crystal, system, functional, remark, result
"V_O near the interface of SiO2 on Si0.5Ge0.5(001), Si0.5Ge0.5 lattice-matched in plane to Si", "5.7 Å into the amorphous SiO2 from interface 1, total charge 0, reaction: Si-Si + HF → Si-F + H-Si", hybrid DFT (HSE06), one path at one site in one model; the reactants have a lower arrangement; not checked against measurements, E_a (forward) 1.31 eV; reaction energy -2.55 eV
regular O atom near the interface of SiO2 on 4H-SiC(1-100), "1.2 Å into the amorphous SiO2 from interface 2, total charge +1, reaction: H in a bond of the channel → H on the interface's O", DFT (r2SCAN), one path at one site in one model; the bonds that change differ from those named; not checked against measurements, E_a (forward) 0.87 eV; backward barrier 1.95 eV; reaction energy -1.08 eV